At the HSE06 hybrid DFT level, YPd2In3 in P6/mmm shows a softest optical mode frequency at q = 0 (negative if unstable) of -38.12 1/cm. According to DFT (PBEsol), Mn<sub>2</sub>GeIn in P4/mmm has a softest optical mode frequency at q = 0 (negative if unstable) of 79.32 1/cm.